a-Si:H (56 at.% Si and 44 at.% H, ρ = 1.948 g/cm³) was studied in r²SCAN+rVV10 (remark: a learned potential made the glass; this method failed its lab check; its conductivities tend to be low), where its Allen-Feldman thermal conductivity (100 K) equals 0.325 W/(m K), its Allen-Feldman thermal conductivity (150 K) equals 0.409 W/(m K), its Allen-Feldman thermal conductivity (200 K) equals 0.463 W/(m K), its Allen-Feldman thermal conductivity (250 K) equals 0.500 W/(m K), its Allen-Feldman thermal conductivity (400 K) equals 0.556 W/(m K) and its Allen-Feldman thermal conductivity (500 K) equals 0.573 W/(m K).
Within HSE06, a Mo_Ga center in a-Ga2O3 (remark: this method missed its lab check; a learned potential made the glass) is found to have a standard deviation over sites of the vertical level above valence band (charge +3 to +2) of 0.33 eV, a standard deviation over sites of the vertical level above valence band (charge +2 to +3) of 0.32 eV, a standard deviation over sites of the vertical level above valence band (charge +1 to +2) of 0.14 eV, a standard deviation over sites of the vertical level above valence band (charge 0 to +1) of 0.29 eV and a standard deviation over sites of the vertical level above valence band (charge -1 to 0) of 0.37 eV.
Within r²SCAN+rVV10, a-AsTeSe (atomic ratio As:Te:Se = 23:41:36) (remark: a learned potential made the glass; its conductivities tend to be high) is found to have a Cahill-Pohl minimum thermal conductivity at 300 K of 0.24 W/(m K), a Cahill-Pohl minimum thermal conductivity at high temperature of 0.24 W/(m K), a longitudinal speed of sound of 2.14 km/s and a transverse speed of sound of 1.14 km/s.
Within r²SCAN+rVV10, a-InSiTe (atomic ratio In:Si:Te = 12:35:53) (remark: a learned potential made the glass; this method failed its lab check; its conductivities tend to be low) is found to have a Allen-Feldman thermal conductivity (100 K) of 0.113 W/(m K), a Allen-Feldman thermal conductivity (150 K) of 0.119 W/(m K), a Allen-Feldman thermal conductivity (200 K) of 0.122 W/(m K), a Allen-Feldman thermal conductivity (250 K) of 0.123 W/(m K), a Allen-Feldman thermal conductivity (400 K) of 0.125 W/(m K) and a Allen-Feldman thermal conductivity (500 K) of 0.126 W/(m K).